Q: What does MACE-MPA-0 (machine-learned potential) give for HfCuZn4 (space group P6/mmm)?
A: The E_f is -0.1 eV atom⁻¹.

Task: estimate the HSE06 result for triclinic Ca4Sn6AlZn (space group P1).
Answer: E_f -0.4 eV atom⁻¹

Task: estimate the PBEsol result for trigonal GaGeIO6 (space group P312).
Answer: E_f -0.9 eV atom⁻¹

Task: estimate the r²SCAN+D3(BJ) result for trigonal NbPt2S5Se (space group P3m1).
Answer: E_f -0.7 eV atom⁻¹

Task: estimate the PBEsol result for orthorhombic lanthanum nickel carbide (space group Amm2).
Answer: E_f -0.3 eV atom⁻¹

Task: estimate the BEEF-vdW result for RuRh3 (space group P-6m2).
Answer: E_f 0.0 eV atom⁻¹

Q: What does r2SCAN give for HgAs2 (space group Fmmm)?
A: The E_f is 0.3 eV atom⁻¹.

Q: What does PBEsol give for chalcopyrite cadmium germanium arsenide?
A: The E_f is -0.1 eV atom⁻¹.
In the lab, it shows a formation enthalpy of -64.8 kJ/mol.